Computed values

Calculations on tetragonal ScMnGe (space group I4/mmm, no. 139) with r²SCAN yield a density of states within about 0.2 eV of the Fermi energy of 0.829 states/eV per atom, an electron spin polarization in an energy window around E_F of -31.77 % and a largest on-site spin moment of 3.677 μ_B.
With N12, we obtain for rhombohedral ordered Ga0.5Al0.5Bi (space group R3m, no. 160) a density of states within about 0.2 eV of the Fermi energy of 0.058 states/eV per atom.
Calculations on the (0001) surface of MnFe3 (space group P63/mmc) (5.8 Å film) with PBEsol (remark: doubtful) yield a density of states within about 0.2 eV of the Fermi energy of 1.161 states/eV per atom, an electron spin polarization in an energy window around E_F of -18.28 % and a largest on-site spin moment of 2.372 μ_B.
With HSE06, we obtain for tetragonal Hf2Au3 (space group I4/mmm, no. 139) a density of states within about 0.2 eV of the Fermi energy of 0.423 states/eV per atom.
With LDA, we obtain for a (001)-oriented surface of cubic AgS2 (space group Pa-3, no. 205) (9.2 Å film) a density of states within about 0.2 eV of the Fermi energy of 0.577 states/eV per atom.
Calculations on a (11-20)-oriented surface of hexagonal Y2Ni2Te (space group P-6m2, no. 187) (6.0 Å film) with LDA yield a density of states within about 0.2 eV of the Fermi energy of 0.667 states/eV per atom.
With r²SCAN, we obtain for the (10-10) surface of Ti2Co3Ga (space group P-3m1) (3.5 Å film) (remark: doubtful) a density of states within about 0.2 eV of the Fermi energy of 0.719 states/eV per atom, an electron spin polarization in an energy window around E_F of -16.31 % and a largest on-site spin moment of 1.555 μ_B.
With LDA, we obtain for tetragonal ScTi4Ir5 (space group P4/mmm, no. 123) a density of states within about 0.2 eV of the Fermi energy of 0.862 states/eV per atom.